First-principles data

formula, symmetry, method, remark, B/G ratio, longitudinal sound velocity vL [km s⁻¹], speed of sound (transverse waves) [km s⁻¹], mean sound velocity vm [km s⁻¹], Debye temperature [K], lower limit of lattice thermal conductivity [W/(m·K)]
Y4IrAg, F-43m, r2SCAN meta-GGA, "metallic, and in good metals electrons carry most of the heat", 2.60, 3.72, 1.87, 2.10, 212, 0.48